Computed values

Crystal & Space group & System & Theory & Remark & Result \\
\hline
3R-molybdenum disulphide & - & point defect Pt$_{i}$, with the pure elements as reservoirs & r2SCAN+rVV10 with HSE06 band edges & a lower state may be missing; not checked against measurements & defect formation energy at mid-gap 1.89 eV; preferred defect charge q with the electron chemical potential at mid-gap 0.00 e \\
InAl$_3$As$_4$ & P$\bar{4}$3m, no. 215 & point defect N$_{As}$, an ordered alloy, with the pure elements as reservoirs & HSE06 hybrid DFT & not checked against measurements & defect formation energy at mid-gap 0.75 eV; preferred defect charge q with the electron chemical potential at mid-gap 0.00 e; defect formation energy ΔH$_D$,q (q = 0, E$_F$ = E$_V$) 0.75 eV; defect formation energy ΔH$_D$,q (q = -2, E$_F$ = E$_V$) 4.98 eV \\
Al$_7$BN$_8$ & Cm, no. 8 & point defect Cd$_{B}$, an ordered alloy, with the pure elements as reservoirs & rev-vdW-DF2 with HSE06 band edges & not converged with the cell's size; not checked against measurements & defect formation energy at mid-gap 1.71 eV; preferred defect charge q with the electron chemical potential at mid-gap -1 e \\
rhombohedral Bi2Te3 & R-3m & Pb on Bi's site, with the pure elements as reservoirs & HSE06 hybrid DFT & not checked against measurements & defect formation energy at mid-gap -0.18 eV; preferred defect charge q with the electron chemical potential at mid-gap -1 e; defect formation energy ΔH$_D$,q (q = -1, E$_F$ = E$_V$) 0.25 eV \\
InAlP$_2$ & P$\bar{4}$m2, no. 115 & point defect Na$_{In}$, with the pure elements as reservoirs & rev-vdW-DF2 with HSE06 band edges & not checked against measurements & defect formation energy at mid-gap 1.58 eV; preferred defect charge q with the electron chemical potential at mid-gap -2 e \\
Mg$_3$CdTe$_4$ & P$\bar{4}$3m, no. 215 & point defect Zn$_{i}$, an ordered alloy, with the pure elements as reservoirs & HSE06 hybrid DFT & a lower state may be missing; not checked against measurements & defect formation energy at mid-gap 1.23 eV; preferred defect charge q with the electron chemical potential at mid-gap 2 e; defect formation energy ΔH$_D$,q (q = +2, E$_F$ = E$_V$) -1.52 eV; defect formation energy ΔH$_D$,q (q = 0, E$_F$ = E$_V$) 1.82 eV \\
gallium antimonide & - & point defect Sr$_{Ga}$, with the pure elements as reservoirs & r2SCAN+rVV10 with HSE06 band edges & an unsure finite-size correction; not converged with the cell's size; not checked against measurements & defect formation energy at mid-gap 0.63 eV; preferred defect charge q with the electron chemical potential at mid-gap -1 e \\
cadmium telluride & - & point defect Mg$_{i}$, with the pure elements as reservoirs & HSE06 hybrid DFT & a lower state may be missing; not checked against measurements & defect formation energy at mid-gap -0.18 eV; preferred defect charge q with the electron chemical potential at mid-gap 2 e; defect formation energy ΔH$_D$,q (q = +2, E$_F$ = E$_V$) -1.75 eV \\
Zn$_4$SeS$_3$ & P$\bar{4}$3m, no. 215 & point defect Ge$_{Se}$, an ordered alloy, with the pure elements as reservoirs & r2SCAN with HSE06 band edges & not checked against measurements & defect formation energy at mid-gap 4.20 eV; preferred defect charge q with the electron chemical potential at mid-gap 0.00 e \\
BiSbTe$_3$ & P2/m, no. 10 & point defect W$_{Bi}$, an ordered alloy, with the pure elements as reservoirs & r2SCAN+rVV10 with HSE06 band edges & an unsure finite-size correction; not checked against measurements & defect formation energy at mid-gap 1.92 eV; preferred defect charge q with the electron chemical potential at mid-gap 0.00 e \\
silicon carbodiimide nitride & Aea2, no. 41 & point defect Ta$_{C}$, with the pure elements as reservoirs & rev-vdW-DF2 with HSE06 band edges & not converged with the cell's size; not checked against measurements & defect formation energy at mid-gap 1.26 eV; preferred defect charge q with the electron chemical potential at mid-gap 1 e \\
tetragonal PbTiO3 & P4mm & interstitial H, with the pure elements as reservoirs & HSE06 hybrid DFT & a lower state may be missing; not checked against measurements & defect formation energy at mid-gap 0.15 eV \\
boron nitride & F$\bar{4}$3m, no. 216 & point defect Au$_{i}$, with the pure elements as reservoirs & rev-vdW-DF2 with HSE06 band edges & a lower state may be missing; not converged with the cell's size; the guest may have taken a host atom's site; not checked against measurements & defect formation energy at mid-gap 20.43 eV; preferred defect charge q with the electron chemical potential at mid-gap 1 e \\
InAl3P4 & P-43m & Y on In's site, an ordered alloy, with the pure elements as reservoirs & HSE06 hybrid DFT & a hybrid suits this metal reservoir poorly; not checked against measurements & defect formation energy at mid-gap -0.95 eV; preferred defect charge q with the electron chemical potential at mid-gap 0.00 e; defect formation energy ΔH$_D$,q (q = 0, E$_F$ = E$_V$) -0.95 eV \\
GaAlSb$_2$ & P$\bar{4}$m2, no. 115 & point defect Rh$_{Ga}$, an ordered alloy, with the pure elements as reservoirs & rev-vdW-DF2 with HSE06 band edges & a lower state may be missing; not checked against measurements & defect formation energy at mid-gap 1.49 eV; preferred defect charge q with the electron chemical potential at mid-gap 0.00 e \\
Cu2O & Pn-3m & interstitial Pt, with the pure elements as reservoirs & rev-vdW-DF2 with HSE06 band edges & a lower state may be missing; not checked against measurements & defect formation energy at mid-gap 2.66 eV; preferred defect charge q with the electron chemical potential at mid-gap 0.00 e \\
MgZnSe$_2$ & P$\bar{4}$m2, no. 115 & point defect W$_{Mg}$, an ordered alloy, with the pure elements as reservoirs & rev-vdW-DF2 with HSE06 band edges & not checked against measurements & defect formation energy at mid-gap 5.25 eV; preferred defect charge q with the electron chemical potential at mid-gap 2 e \\
luzonite Ga$_3$AlAs$_4$ & P$\bar{4}$3m, no. 215 & point defect Pt$_{Ga}$, an ordered alloy, in the growth that favours it most, with chemical potentials relative to the elements of -1.24 eV for Pt and -0.64 eV for Ga & r2SCAN with HSE06 band edges & not checked against measurements & defect formation energy at mid-gap 2.64 eV \\
Bi$_3$SbTe$_6$ & R$\bar{3}$m, no. 166 & point defect Se$_{Te}$, an ordered alloy, on the 3a site with 6 Bi neighbours at a mean 3.26 Å, with the pure elements as reservoirs & HSE06 hybrid DFT & not checked against measurements & defect formation energy at mid-gap -0.23 eV; preferred defect charge q with the electron chemical potential at mid-gap 0.00 e; defect formation energy ΔH$_D$,q (q = 0, E$_F$ = E$_V$) -0.23 eV \\
Ga7AlAs8 & F-43m & Be on Ga's site, an ordered alloy, on the 4a site with 4 As neighbours at a mean 2.46 Å, with the pure elements as reservoirs & HSE06 hybrid DFT & not checked against measurements & defect formation energy at mid-gap 0.35 eV; preferred defect charge q with the electron chemical potential at mid-gap -1 e; defect formation energy ΔH$_D$,q (q = -1, E$_F$ = E$_V$) 1.09 eV \\
Ge4SeS3 & P-1 & Ta on Ge's site, an ordered alloy, on the 2i site with 3 S neighbours at a mean 2.44 Å, with the pure elements as reservoirs & rev-vdW-DF2 with HSE06 band edges & not checked against measurements & defect formation energy at mid-gap 1.17 eV; preferred defect charge q with the electron chemical potential at mid-gap 0.00 e \\
MgZn$_3$Se$_4$ & P$\bar{4}$3m, no. 215 & point defect Sc$_{Mg}$, an ordered alloy, with the pure elements as reservoirs & r2SCAN with HSE06 band edges & not checked against measurements & defect formation energy at mid-gap -0.71 eV; preferred defect charge q with the electron chemical potential at mid-gap 1 e \\
PZO & Pbam, no. 55 & point defect Ga$_{Zr}$, with the pure elements as reservoirs & rev-vdW-DF2 with HSE06 band edges & not checked against measurements & defect formation energy at mid-gap 5.26 eV; preferred defect charge q with the electron chemical potential at mid-gap -1 e \\
rutile MgF2 & P42/mnm & interstitial Pt, with the pure elements as reservoirs & HSE06 hybrid DFT & a lower state may be missing; a hybrid suits this metal reservoir poorly; not checked against measurements & defect formation energy at mid-gap 6.75 eV; preferred defect charge q with the electron chemical potential at mid-gap 1 e; defect formation energy ΔH$_D$,q (q = +4, E$_F$ = E$_V$) -5.20 eV; defect formation energy ΔH$_D$,q (q = +3, E$_F$ = E$_V$) -4.01 eV; defect formation energy ΔH$_D$,q (q = +2, E$_F$ = E$_V$) -2.07 eV; defect formation energy ΔH$_D$,q (q = +1, E$_F$ = E$_V$) 2.02 eV \\
CdI2-type hafnium disulphide & - & point defect Bi$_{S}$, with the pure elements as reservoirs & rev-vdW-DF2 with HSE06 band edges & not checked against measurements & defect formation energy at mid-gap 3.28 eV; preferred defect charge q with the electron chemical potential at mid-gap 3 e \\
2H-molybdenum ditelluride & - & point defect Ni$_{i}$, with the pure elements as reservoirs & rev-vdW-DF2 with HSE06 band edges & a lower state may be missing; not checked against measurements & defect formation energy at mid-gap 0.74 eV; preferred defect charge q with the electron chemical potential at mid-gap 0.00 e \\
Ga3AlP4 & P-43m & interstitial N, an ordered alloy, with the pure elements as reservoirs & rev-vdW-DF2 with HSE06 band edges & a lower state may be missing; not checked against measurements & defect formation energy at mid-gap 2.07 eV; preferred defect charge q with the electron chemical potential at mid-gap -1 e \\
hexagonal cadmium selenide & - & point defect Bi$_{Cd}$, with the pure elements as reservoirs & HSE06 hybrid DFT & not checked against measurements & defect formation energy at mid-gap 1.31 eV; preferred defect charge q with the electron chemical potential at mid-gap 1 e; defect formation energy ΔH$_D$,q (q = +1, E$_F$ = E$_V$) 0.52 eV \\
B1 lead(II) selenide & - & point defect K$_{Pb}$, with the pure elements as reservoirs & rev-vdW-DF2 with HSE06 band edges & not checked against measurements & defect formation energy at mid-gap -1.21 eV; preferred defect charge q with the electron chemical potential at mid-gap -1 e \\
Aurivillius-phase SrBi2Ta2O9 & Cmc21 & Sn on Ta's site, with the pure elements as reservoirs & rev-vdW-DF2 with HSE06 band edges & not checked against measurements & defect formation energy at mid-gap 5.52 eV; preferred defect charge q with the electron chemical potential at mid-gap -1 e \\
magnesium aluminum oxide spinel & Fd$\bar{3}$m, no. 227 & point defect Pd$_{i}$, with the pure elements as reservoirs & rev-vdW-DF2 with HSE06 band edges & a lower state may be missing; not checked against measurements & defect formation energy at mid-gap 7.37 eV; preferred defect charge q with the electron chemical potential at mid-gap 1 e \\
galena (lead(II) sulfide) & Fm$\bar{3}$m, no. 225 & point defect Cl$_{i}$, with the pure elements as reservoirs & HSE06 hybrid DFT & a lower state may be missing; the guest may have taken a host atom's site; not checked against measurements & defect formation energy at mid-gap 0.91 eV; preferred defect charge q with the electron chemical potential at mid-gap 1 e; defect formation energy ΔH$_D$,q (q = +1, E$_F$ = E$_V$) 0.50 eV \\